Computed values

rhombohedral Y6NbO12 in R-3, rhombohedral
functional: rMS-RPBEl
mean density of states in a window of roughly ±0.4 eV centred on E_F: 0.569 states/eV per atom

hexagonal Ta4TiVN6 in P-6, hexagonal
functional: r²SCAN
mean density of states in a window of roughly ±0.4 eV centred on E_F: 0.167 states/eV per atom

orthorhombic LaPdZnGa2 in F222, orthorhombic
functional: BEEF-vdW
mean density of states in a window of roughly ±0.4 eV centred on E_F: 0.650 states/eV per atom

monoclinic SiSeSF5 in Cm, monoclinic
functional: r2SCAN+D4
mean density of states in a window of roughly ±0.4 eV centred on E_F: 0.121 states/eV per atom

rhombohedral Nb3MoS8 in R3m, rhombohedral
functional: rVV10
mean density of states in a window of roughly ±0.4 eV centred on E_F: 0.670 states/eV per atom
Hill-averaged shear modulus G_H: 28.70 GPa
Young's modulus (Voigt–Reuss–Hill average): 72.97 GPa
stiffness matrix element C11: 178.6 GPa
stiffness matrix element C12: 56.18 GPa
stiffness matrix element C13: 12.88 GPa

Ca3LaFe4C4 in I4mm
functional: BEEF-vdW
mean density of states in a window of roughly ±0.4 eV centred on E_F: 0.809 states/eV per atom
alloy formation enthalpy from the P4/nmm parent compounds CaFeC and LaFeC: 8.678 meV atom⁻¹

tetragonal Ta2Nb2NiPd in P4mm, tetragonal
functional: r²SCAN
mean density of states in a window of roughly ±0.4 eV centred on E_F: 0.774 states/eV per atom
alloy formation enthalpy from the P4/nmm parent compounds TaNbPd and TaNbNi: 6.077 meV atom⁻¹

monoclinic Sc3HfNb2P6 in C2/m, monoclinic
functional: PBEsol
mean density of states in a window of roughly ±0.4 eV centred on E_F: 0.390 states/eV per atom

orthorhombic Fe2Pd4CuPt in Cmmm, orthorhombic
functional: r²SCAN
mean density of states in a window of roughly ±0.4 eV centred on E_F: 0.592 states/eV per atom
spin polarisation of the electronic states near the Fermi level: -38.50 %
Γ-point frequency of the computational cell's topmost phonon branch: 238.2 cm-1
maximum local spin moment: 3.543 μ_B
alloy formation enthalpy from the I4/mmm parent compounds FePd2Cu and FePd2Pt: 9.159 meV atom⁻¹

tetragonal ordered PdNi2Zn2.5Cd0.5 in I4/mmm, tetragonal
functional: PBEsol
mean density of states in a window of roughly ±0.4 eV centred on E_F: 0.362 states/eV per atom
Hill-averaged shear modulus G_H: 56.71 GPa
Young's modulus (Voigt–Reuss–Hill average): 152.4 GPa
Γ-point frequency of the computational cell's topmost phonon branch: 242.7 cm-1
alloy formation enthalpy from the P4/mmm parent compounds PdNi2Zn3 and PdNi2Cd3: 21.00 meV atom⁻¹
Poisson's ratio (Voigt–Reuss–Hill average): 0.344

hexagonal ScRu6P4 in P-6m2, hexagonal
functional: LAK
mean density of states in a window of roughly ±0.4 eV centred on E_F: 0.433 states/eV per atom

tetragonal LuOs2Si2 in I4/mmm, tetragonal
functional: r²SCAN
mean density of states in a window of roughly ±0.4 eV centred on E_F: 0.512 states/eV per atom
Γ-point frequency of the computational cell's topmost phonon branch: 445.7 cm-1

tetragonal Ti8NbVCo2 in I4/mmm, tetragonal
functional: LDA
mean density of states in a window of roughly ±0.4 eV centred on E_F: 1.552 states/eV per atom

LaAg2ZnIn in Cmcm
functional: HSE06
mean density of states in a window of roughly ±0.4 eV centred on E_F: 0.469 states/eV per atom

MgInZr8Ag2 in I4/mmm, on the lattice of MgInZr8Cu2
functional: r2SCAN+SOC
mean density of states in a window of roughly ±0.4 eV centred on E_F: 0.774 states/eV per atom

monoclinic ordered ZrSi0.75Ge0.25 in Pm, monoclinic
functional: r²SCAN
mean density of states in a window of roughly ±0.4 eV centred on E_F: 0.290 states/eV per atom
Γ-point frequency of the computational cell's topmost phonon branch: 389.8 cm-1
alloy formation enthalpy from the Pnma parent compounds ZrSi and ZrGe: 4.062 meV atom⁻¹

hexagonal Al3N2As in P63mc, hexagonal, on the lattice of Ga3N2As
functional: PBEsol
mean density of states in a window of roughly ±0.4 eV centred on E_F: 0.158 states/eV per atom

monoclinic ordered Ta0.5Nb0.5PtPd4 in C2/m, monoclinic
functional: SG4
mean density of states in a window of roughly ±0.4 eV centred on E_F: 0.663 states/eV per atom

Ta2NbSi2 in P4/mbm
functional: r2SCAN+D3(BJ)
mean density of states in a window of roughly ±0.4 eV centred on E_F: 0.505 states/eV per atom
alloy formation enthalpy from the P4/mbm parent compounds Nb3Si2 and Ta3Si2: 17.31 meV atom⁻¹

CoIn4 in Ccce, on the lattice of CoSn4
functional: HSE06
remark: doubtful: the cells may be in different spin or electronic states, so their differences needn't come from the stated change
mean density of states in a window of roughly ±0.4 eV centred on E_F: 0.347 states/eV per atom
Γ-point frequency of the computational cell's topmost phonon branch: 214.1 cm-1

tetragonal Pt2CuAg5 in I4/mmm, tetragonal
functional: HSE12
mean density of states in a window of roughly ±0.4 eV centred on E_F: 0.207 states/eV per atom
alloy formation enthalpy from the Pm-3m parent compounds PtCu3 and PtAg3: 35.11 meV atom⁻¹

monoclinic CdSnS in P21/m, monoclinic
functional: PBEsol
remark: doubtful: the cells may differ in a second way, such as a distortion that only some of them made, so their differences needn't come from the stated change
mean density of states in a window of roughly ±0.4 eV centred on E_F: 0.261 states/eV per atom

orthorhombic Pt3Pd3Ag3In2Ga in Cmm2, orthorhombic
functional: LDA
mean density of states in a window of roughly ±0.4 eV centred on E_F: 0.292 states/eV per atom

monoclinic Nb4VW3Al4 in P2/m, monoclinic
functional: SCAN
mean density of states in a window of roughly ±0.4 eV centred on E_F: 0.671 states/eV per atom